Computed values

BaCaO6SrW (space group I-4, No. 82) | HSE06@PBE | theoretical energy band gap: 4.86 eV